First-principles data

When LiCaBi in F-43m, cubic is calculated with DFT (r2SCAN), the cell volume per atom is 32 Å3/atom.
When ordered W0.25Mo0.75 in P2/m, monoclinic is calculated with SCAN, the DOS near EF (about ±0.2 eV) is 0.507 states/eV per atom and the Fermi velocity averaged over the Fermi surface is 7.774 10⁵ m/s.
We ran PBE+U on KCo3F7 in C2/c, monoclinic and found that its unit-cell parameter a is 13.07 Å, its cell length b is 7.486 Å, its c is 7.130 Å and its lattice angle β of the conventional cell is 122.7 deg.
We ran DFT (PBEsol) on Pb2GaTaN4 in P4mm, tetragonal (at 6 GPa) and found that its cell volume per atom is 14 Å3/atom.
When Mg5AgAuZn5 in Pm, monoclinic is calculated with PET-MAD-S 1.6 (machine-learned potential), the cell volume per atom is 18 Å3/atom.
When Pb2BiNbO6 in P4/mmm, tetragonal is calculated with SevenNet-0 (machine-learned potential) (remark: without LO-TO splitting), the ω_max(Γ) is 725 cm⁻¹.
We ran SevenNet-0 (machine-learned potential) on scheelite-type KRuO4 (+3% biaxial strain in the (110) plane) and found that its E_strained − E_unstrained is 2.666 meV per atom and its mean in-plane stress (negative in compression) is 0.722 GPa.
We ran GFN1-xTB (tight binding) on ordered Si0.5Ge0.25Sn0.25 in P3m1, trigonal (+3% uniaxial strain along [11-20]) and found that its cell volume per atom is 25 Å3/atom.